First-principles data

the gas-phase reaction SeEt2 → SeEt + Et by a collision-limit estimate on r²SCAN-D4//PBE0-D3(BJ) (remark: not checked against measurements) → maximum possible log10 k∞ at 200 °C, k∞ in s⁻¹ -6.9, maximum possible log10 k∞ at 300 °C, k∞ in s⁻¹ -2.2, maximum possible log10 k∞ at 400 °C, k∞ in s⁻¹ 1.1